## coherent interface of Rh(111) with Ru(0001), matched at 1:1 surface cells, rotated by 0°, Ru strained by -0.6% and -0.6%
r2SCAN results
remark: an idealized interface
shortest distance between rhodium and ruthenium atoms on opposite sides of the interface: 2.66 angstrom